## BaMg2Te2S (Imm2)
rVV10+SOC results
remark: doubtful: it includes the strain energy of another functional's geometry
mixing energy relative to BaMg2S3 and BaMg2Te3 in the Immm structure: 34.80 meV atom⁻¹

## Mg2BaTeS2 (Immm, #71)
mBEEF results
remark: doubtful: it includes the strain energy of another functional's geometry
mixing energy relative to BaMg2S3 and BaMg2Te3 in the Immm structure: 17.31 meV atom⁻¹